r2SCAN+rVV10 run on a-HfO2 functionalized with OH at 6.7 groups/nm², surface O atom (bonded to Hf, and to Hf of the adsorbate; 0.3 Å below the adsorbate-free surface's top heavy atom) beside the adsorbed product of the step O-H* + O-Hf(NMe2)3* → (O)2Hf(NMe2)2* + HNMe2 (earlier: Hf(NMe2)4 binds at O-H and loses NMe2 as HNMe2), coverage = 0.84/nm2 (remark: one small patch, and a learned potential made the glass; the product may have lower forms) finished: bonded O–Hf distance = 1.97 Å, bond length between surface O and adsorbate Hf = 1.95 Å